Simulation summary

TM run on RhLaBN (space group P4/nmm) finished: mean atomic volume = 13.9 Å3/atom